DFT results

compound; case; theory; remark; shortest bond from adsorbate S to surface Ni [Å]
EtSH adsorbed on bare Ni(100); coverage 1.04 per nm², intact; rev-vdW-DF2; at best metastable, as a reacted form is lower in r2SCAN+rVV10; 2.14